DFT results

| compound | space group | system | theory | remark | result |
|---|---|---|---|---|---|
| amorphous Al2O3 with 7.2 OH per nm² | - | N atom (in a molecule with no bond to the surface; bonded to H and 2 C; donating an H bond to O) of intact adsorbed pyrrole, coverage 0.90 per nm² | r2SCAN ΔSCF on r2SCAN+rVV10 geometries | not checked against measurements; one small patch, and a learned potential made the glass; the surface is metastable, as it has a lower form; a bond of the surface opens | core-level N 1s binding-energy shift (relative to N bonded to H and 2 C in gaseous pyrrole) -1.37 eV; initial-state part of the N 1s shift (relative to N bonded to H and 2 C in gaseous pyrrole) -0.33 eV; final-state (screening) part of the N 1s shift (relative to N bonded to H and 2 C in gaseous pyrrole) -1.04 eV |
| outward migration of nitrogen at Rh(100) | - | nitrogen at 1.7 atoms per nm², moving from its lowest energy minimum at depths of 2.15 to 4.3 Å to its lowest at depths up to 2.15 Å | r2SCAN+rVV10 on rescaled rev-vdW-DF2 geometries | - | overall electronic energy barrier (w/o ZPVE) 1.40 eV |
| gas-phase reaction SbMe2(SiMe3) → SbMe2 + SiMe3 | - | - | r2SCAN-D4//PBE0-D3(BJ) | - | bond dissociation enthalpy at 298 K 232.4 kJ/mol |
| amorphous InGaZnO4 with 6.9 OH per nm² | - | N atom (bonded to 2 C and Si; accepting an H bond from O) of intact adsorbed SiH(NMe2)3, coverage 0.86 per nm² | PBEsol ΔSCF on r2SCAN+rVV10 geometries | its lab check passed, but had no case like this; one small patch, and a learned potential made the glass; the surface is metastable, as it has a lower form; at best metastable, as a reacted form is lower | N 1s core-electron binding energy (CEBE) from the adsorbate-free substrate's vacuum level on a scale anchored to one measured line 403.40 eV |
| m-ZrO2(001)/a-SiO2 heterostructure | - | Si atom (bonded to 4 O at 1.60 to 1.62 Å; 5.8 Å into the amorphous SiO2 from the interface) in a stack | r2SCAN ΔSCF on HSE06 geometries | atoms' shifts narrowly missed their lab check; one small model of the interface; the frozen core made Si's shifts 12% too large in test molecules | ΔE_B(Si 2p) referenced to the average line position inside the a-SiO2 layer -0.17 eV |
| OH-terminated α-cristobalite SiO2(101) with 4.9 single Si-OH groups per nm² | - | band of the O-H stretch of OH bonded to Hf (the 3rd highest in wavenumber of 3 such; one mode per cell) at the reacting site before the step Hf-O-H* + ZrCl4 → Hf-O-ZrCl3* + HCl (earlier: HfCl4 binds at O-H and loses Cl as HCl, then H2O replaces the grafted group's Cl with OH, releasing HCl (three times)), cell covering 1.6 square nanometres | PBEsol | such values missed their lab check in r2SCAN+rVV10 | ω_harm 3709 1/cm |
| MoAl5 | R-3c, rhombohedral | - | LAK | not checked against measurements | A_FS (sum of spin-up and spin-down) 14.2 Å⁻²; ⟨v_F⟩ 7.01 ×10⁵ m/s; Fermi-level DOS per atom 0.234 states/(eV atom) |
| reactant adduct in the vapor-phase protolysis step TiBr4 + H2O2 → Ti(OOH)Br3 + HBr | - | singlet spin state | ωB97X-D3(BJ) | - | molar entropy at 298 K and 1 bar referenced to the isolated reactants -143.6 J/(mol K); Hirshfeld fragment charge (first reactant) -0.13 e |
| pristine TiN(100) | - | ordered monolayer of the amine C18H39N (R-NH2 → RNH2*, R = octadecyl), molecules packed at 3.2 per nm², 2 to a cell | r2SCAN+rVV10 on rev-vdW-DF2 geometries | not checked against measurements | ΔE_rxn per molecule (vs uncoated surface + gas, negative if favourable) -2.51 eV; WF of the uncoated surface 2.79 eV |
| As dangling bond with one As, one Ga and one In back-bond near the Al2O3/As-terminated In0.5Ga0.5As(001) interface | - | 1.4 Å into the In0.5Ga0.5As from interface 2, the lower As-terminated (001) face of In0.5Ga0.5As against Al2O3, total charge 0, reaction: among the atoms of As• + H2O, a step that breaks O-H and forms As-H | r2SCAN+rVV10 | one path at one site in one model; the reactants have a lower arrangement; not checked against measurements | ΔE_IS vs. DB⁰ + H2O(g) -1.16 eV |
| hydroxylated MgO(111), with 13.1 bridging OH per nm² | - | band of the O-H stretch of OH bonded to three Mg (4 modes per cell) at the reacting site before the step O-H* + SiMe3(NMe2) → O-SiMe3* + HNMe2, 0.9 nm² cell | PBEsol | such values missed their lab check in r2SCAN+rVV10 | intensity-weighted average harmonic wavenumber 3821 1/cm |
| the gas-phase reaction CoCp(CO) + C6H5OH → CoH(OC6H5)Cp(CO) | - | second reactant: a molecular model of a phenolic hydroxyl; surface modeled: an oxidised carbon mask, or a resist | ωB97X-D3(BJ) | - | Δ‡S at 298 K and 1 bar (singlet PES, referenced to separated reactants) -196.2 J/(mol K); ΔZPE‡ (singlet, relative to separated reactants) -5.2 kJ/mol |